Calculated properties

## wurtzite AlN, Hf-Ti pair (Hf_Al–Ti_Al), charge -1, spin 3/2, about C1 symmetry, nucleus: Al with 4 N at 1.82 to 1.91 Å, 3.12 Å from the atom with the most spin
HSE06 hybrid DFT results
remark: the ground state is unsure; the isotropic part lacks core polarization
isotropic ²⁷Al hyperfine coupling a: 12.1 MHz
axial ²⁷Al hyperfine coupling b (A∥ = a + 2b): 0.72 MHz

## alpha-Al2O3 (R-3c), N on O's site next to Si on Al's site, charge -1, spin 1/2, about C1 symmetry, nucleus: Al with 5 O at 1.87 to 2.01 Å and 1 N at 1.92 Å, 3.25 Å from the atom with the most spin
r2SCAN on HSE06 geometries results
remark: this charge is never the stable one; the isotropic part lacks core polarization
isotropic ²⁷Al hyperfine coupling a: 20.6 MHz
axial ²⁷Al hyperfine coupling b (A∥ = a + 2b): 0.97 MHz